Simulation summary

compound  case  method  electron effective mass [m0]
MoS2  sheet  RPBE  0.45